Simulation summary

According to a calculation of effective masses (r²SCAN on HSE06's structure, without spin-orbit coupling), YSnSbO6 (P312) has a hole mass in the lightest direction of 3.31 mₑ, a hole mass in the heaviest direction of 9.17 mₑ, a holes' distance to the next band at their edge of 0.34 eV, an electrons' least distance to the next band, among the states near their edge of 2.97 eV, a holes' least distance to the next band, among the states near their edge of 0.00 eV and a distance from the electrons' edge to the other spin's of 0.00 eV.
At the a calculation of effective masses (r²SCAN on HSE06's structure, without spin-orbit coupling) level, AlInO3 (P63/mmc, no. 194) shows a hole mass in the lightest direction of 1.19 mₑ, a hole mass in the heaviest direction of 3.05 mₑ, a holes' distance to the next band at their edge of 0.52 eV, a least vertical distance from the electrons' band to the next, near its edge, in r2SCAN of 1.46 eV and a holes' least distance to the next band, among the states near their edge of 0.12 eV.
At the a calculation of effective masses (r²SCAN on HSE06's structure, without spin-orbit coupling) level, KN3Si2 (P21/c, no. 14) shows a hole mass in the lightest direction of 0.48 mₑ, a hole mass in the heaviest direction of 2.95 mₑ, a holes' distance to the next band at their edge of 0.46 eV, an electrons' least distance to the next band, among the states near their edge of 0.74 eV and a holes' least distance to the next band, among the states near their edge of 0.39 eV.
At the a calculation of effective masses (r²SCAN on HSE06's structure, without spin-orbit coupling) level, O3PbTe (R3m, no. 160) shows a hole mass in the lightest direction of 0.33 mₑ, a hole mass in the heaviest direction of 0.59 mₑ, a holes' distance to the next band at their edge of 1.92 eV, an electrons' least distance to the next band, among the states near their edge of 0.34 eV and a holes' least distance to the next band, among the states near their edge of 1.82 eV.
At the a calculation of effective masses (r²SCAN on HSE06's structure, without spin-orbit coupling) level, Cl3Cs4SbZn (Pmn21, no. 31) shows a hole mass in the lightest direction of 0.12 mₑ, a holes' distance to the next band at their edge of 0.59 eV, an electrons' least distance to the next band, among the states near their edge of 0.22 eV, a holes' least distance to the next band, among the states near their edge of 0.51 eV, a distance from the electrons' edge to the other spin's of 0.00 eV and a distance from the holes' edge to the other spin's of 0.00 eV.
According to a calculation of effective masses (r²SCAN on HSE06's structure, without spin-orbit coupling), Ba2BiSbO6 (R-3) has a hole mass in the lightest direction of 0.81 mₑ, a hole mass in the heaviest direction of 0.83 mₑ, a holes' distance to the next band at their edge of 1.18 eV, an electrons' least distance to the next band, among the states near their edge of 2.23 eV, a holes' least distance to the next band, among the states near their edge of 1.09 eV and a distance from the electrons' edge to the other spin's of 0.00 eV.
At the r²SCAN+D4 level, MoO3 (Cm, no. 8) shows a hole mass in the lightest direction of 0.89 mₑ, a holes' distance to the next band at their edge of 0.85 eV and a mean electron mass within the layers of 0.57 mₑ.
At the a calculation of effective masses (r²SCAN on HSE06's structure, without spin-orbit coupling) level, Sr2ZnWO6 (I4/m) shows a hole mass in the lightest direction of 0.99 mₑ, a hole mass in the heaviest direction of 1.50 mₑ, a holes' distance to the next band at their edge of 0.05 eV, an electrons' least distance to the next band, among the states near their edge of 0.43 eV and a holes' least distance to the next band, among the states near their edge of 0.00 eV.